Formula  System  Functional  Remark  A_iso(¹⁷⁷Hf) [MHz]  Axial part (A∥ − A_iso)/2 of the ¹⁷⁷Hf hyperfine tensor [MHz]
baddeleyite-type hafnium(IV) oxide  boron in an interstitial position, charge -2, spin 1/2, about C1 symmetry, nucleus: Hf with 7 O at 2.02 to 2.40 Å and 1 B at 2.66 Å, 2.66 Å from the atom with the most spin  PBEsol on HSE06 geometries  hardly checked against measurements for such a metal; this charge is never the stable one; the orbital term is left out, and may be large; the isotropic part lacks core polarization  28.4  2.05